Computed values

Task: estimate the r2SCAN+rVV10 result for an isolated slab with 8 metal-atom layers built from bulk P42/nmc ZrO₂ in the (112) orientation (indexed with a = 3.6 Å, b = 3.6 Å, c = 5.2 Å, 1 × (O → 2 F) per 37 Å² surface cell on each side) (remark: not checked against measurements; it may have no barrier to the lower form; only metastable).
Answer: surface stress along the cell's 5.08 Å edge (positive if tensile) -1.32 N/m, surface stress perpendicular to the cell's 5.08 Å edge (positive if tensile) 3.18 N/m and magnitude of the shear surface stress along the cell's 5.08 Å edge 0.64 N/m